| formula | space group | system | theory | remark | result |
|---|---|---|---|---|---|
| CaMgSi2P4(100) surface | I-4, tetragonal | 6.3 Å thick film | HSE06 | doubtful: it includes the strain energy of another functional's geometry | surface energy 0.86 J/m² |
| AgCu5P | P4/mmm, tetragonal | neutral silver-site vacancy, 28 atoms per supercell | r2SCAN | - | density of states within about 0.4 eV of the Fermi level 0.339 states/eV per atom |